Calculated properties

Compound & Symmetry & Case & Functional & Density of states within about 0.2 eV of the Fermi level [states/eV per atom] \\
\hline
HfPdAs & P-62m & (10-10) surface, 11.5 Å film & rev-vdW-DF2 & 0.604 \\